* hexagonal cadmium sulphide: ensemble Monte Carlo (on r2SCAN's valleys corrected by HSE06) average electron velocity over the first 50 nm at 100 kV/cm 2.49 10⁷ cm/s, electron drift velocity under an applied field of 100 kV/cm 1.54 10⁷ cm/s
* K₃InP₂ in Ibam, bands: hse06, direction: fastest, kelvin: 300, field: 100, length: 50, mass: 0.28: ensemble Monte Carlo (on r2SCAN's valleys corrected by HSE06, with an input set by hand) (remark: with an input chosen by hand) average electron velocity over the first 50 nm at 100 kV/cm 0.92 10⁷ cm/s, Monte Carlo electron mobility along the field 110 cm2/V·s